{"compound": "Mn8N", "space_group": "I4/mmm", "method": "DFT-r2SCAN", "volume magnetization μ_0M [T]": 0.024, "spin polarisation P(E_F) [%]": -6}